r2SCAN+rVV10 gives CaY2Bi2 (P4/mbm, no. 127) an imaginary part of the interband dielectric function at 3 eV of 13 and an imaginary part of the interband dielectric function at 5 eV of 8.6.
r2SCAN gives Mo2FeB2 (Immm) an imaginary part of the interband dielectric function at 3 eV of 19 and an imaginary part of the interband dielectric function at 5 eV of 13.
r2SCAN gives Ta2RhAl3 (P63/mmc) an imaginary part of the interband dielectric function at 3 eV of 16 and an imaginary part of the interband dielectric function at 5 eV of 8.4.
r2SCAN predicts that Cu15Ga4Si (P4/mmm, no. 123) has an imaginary part of the interband dielectric function at 0.5 eV of 55, an imaginary part of the interband dielectric function at 0.75 eV of 30, an imaginary part of the interband dielectric function at 1 eV of 9.8, an imaginary part of the interband dielectric function at 1.25 eV of 6.5, an imaginary part of the interband dielectric function at 1.5 eV of 8.2 and an imaginary part of the interband dielectric function at 2 eV of 12.